Simulation summary

adsorbate-free Co (0001) facet, surface Co atom (bonded to 9 Co, and to O of the adsorbate; 0.1 Å above the adsorbate-free surface's top heavy atom) beside intact adsorbed H2O2, coverage = 1.19/nm2 by PBEsol ΔSCF on r²SCAN+rVV10 geometries (remark: its calibration, in a metal, may not carry over; at best metastable, as a reacted form is lower; about the mean of a spin-split line) → Co 2p3/2 binding energy (referenced to the Fermi level, calibrated to one measured line) 778.24 eV
HfO₂:Ag (Pca2₁, 6.25% cation-site substitution, 4.69% of O sites vacant for charge balance), cell relaxed to zero stress, single Hf₃₀Ag₂O₆₁ SQS, all units switched together via the tetragonal structure by r²SCAN+rVV10 (remark: this method missed its lab check; the tetragonal structure is no minimum here, so the path may pass by others; real films switch at far lower fields) → Ec,int from the path's maximum slope, forward direction 10.6 MV/cm, Ec,int from the path's maximum slope, backward direction 6.2 MV/cm
hydrogen-passivated Si(100)-2×1 surface with one H bonded to each dimer Si atom, reaction Si-H* + SiH2(NMe2)2 → Si-SiH2(NMe2)* + HNMe2 (ligand exchange on a hydrogen-ended surface), slab area 1.18 nm² per cell by HSE06-D3(BJ)//r²SCAN+rVV10 (remark: not checked against measurements; includes a rearrangement after desorption; the by-product is still bonded) → energy change on desorption of the product molecule (adsorbed → gas) -0.20 eV
second transition state in the aqueous cleavage of the Si-C bond of Si(OH)2F-CH2SiH3 (a cluster model of SiC or SiCO) by NH2O⁻, 3 further explicit waters, etchant at 1 mol/L, associative path; at this point: Si-O forms by ωB97M-V/SMD//B3LYP-D4 → bond order (Wiberg) of the Si–C linkage to the departing fragment 0.67, IAO charge on the central Si atom 1.77 e, IAO partial charge of the leaving carbon atom -1.11 e, Wiberg bond index of the forming Si–O bond 0.24
bare ZrO₂(1̄11) in the monoclinic phase, reaction WF5* → WF4* + F* (further dissociation; following WF6 → WF5* + F*; the grafted W is bonded to two O of the surface), periodic surface cell, 1.33 nm² by HSE06-D3(BJ)//r²SCAN+rVV10 (remark: not checked against measurements) → barrier height 0.50 eV, barrier for the reverse reaction 0.62 eV
atomic N adsorbed on Al/Co-terminated CoAl(110) precovered with 6.6 AlCl per nm², 0.91 nm² cell by rev-vdW-DF2 (remark: this method missed its lab check on clean surfaces) → ΔE_form (ref. NH₃(g) and H₂(g)) 0.51 eV, weakening of adsorption relative to the clean surface (positive if weaker) 0.46 eV
gas-phase dissociative electron attachment e⁻ + MgCp(OtBu) → Mg(OtBu) + Cp⁻ by r²SCAN-D4//ωB97X-D3(BJ) (remark: not checked against measurements) → thermodynamic threshold (T = 0 K) 1.68 eV
baddeleyite-type HfO₂, complex formed by niobium on the hafnium site and an oxygen monovacancy, charge -2, spin 1/2, on the O site with 4 Hf at a mean 2.20 Å, about C1 symmetry, nucleus: Hf with 7 O at 2.04 to 2.28 Å, 3.45 Å from the atom with the most spin by r²SCAN on HSE06 geometries → net spin within the atom's Voronoi cell 0.002 electrons
gas-phase product complex Ta(N(CH₃)₂)4(SiHCl₂)·HN(CH₃)₂ from the silylation Ta(N(CH₃)₂)5 + SiH₂Cl₂, singlet state by ωB97M-V//ωB97X-D3(BJ) (remark: not checked against measurements) → relative enthalpy ΔH at 298 K (isolated reactants taken as zero) -15.8 kJ/mol
wurtzite GaN (P63mc), Ca on Ga's site next to Mn on Ga's site, in its lowest form at each charge by DFT (r2SCAN) (remark: not checked against measurements) → min eig(Pij), elastic dipole tensor, q = -1, EF − E_VBM = 0 (positive for expansion) 11.2 eV, elastic dipole tensor, middle principal component, q = -1, EF at VBM, positive if the defect expands the lattice 15.6 eV, P_max(q = -1, EF = E_VBM), largest eigenvalue of the elastic dipole tensor (positive = expansion) 16.9 eV
diffusion of Pt along the Cu(111)–TaN(0001) coincidence boundary, with Ta-terminated WC-type TaN, coincidence-site match of 4:3 surface cells, θ = 30°, TaN strain -0.6%, -0.6% by DFT (PBEsol) (remark: the same calculation in r2SCAN missed its lab check; an idealized interface) → segregation energy relative to the most stable site in bulk Cu (negative = favourable) -0.43 eV
a regular Ge-Ge bond with added NH near the interface of nitrided GeO2 on Ge(001), 1.1 Å into the Ge from interface 2 by HISS (remark: one site in one model; one charge is only metastable; a lower structure may be missing; the defect moves or rebonds away from this site; its rebonding leaves an atom further out short of a bond; the same calculation in HSE06 missed its lab check) → E(+2/0) − EV, with EV of Ge -0.45 eV